Computed values

antifluorite diiridium phosphide was studied in HSE (remark: not checked against measurements; the lattice has imaginary phonons at 295 K in one or more functionals), where its ballistic conductance per area (across the (001) plane) equals 0.782 ×10¹⁵ S/m², its ballistic conductance per area (across the (110) plane) equals 0.808 ×10¹⁵ S/m², its ballistic conductance per area (across the (111) plane) equals 0.827 ×10¹⁵ S/m² and its ballistic conductance per area (mean over all planes) equals 0.805 ×10¹⁵ S/m².
Within HSE, Sc₂Pt (Pnma) (r2SCAN structure, axes b < a < c) is found to have a ballistic conductance per area (across the (111) plane) of 0.333 ×10¹⁵ S/m².
YIrGe (Pnma) (r2SCAN structure, axes b < a < c) was studied in HSE, where its ballistic conductance per area (across the (111) plane) equals 0.210 ×10¹⁵ S/m².
ZrPdSb (Pnma) (r2SCAN structure, axes b < a < c) was studied in LAK, where its ballistic conductance per area (across the (111) plane) equals 0.259 ×10¹⁵ S/m².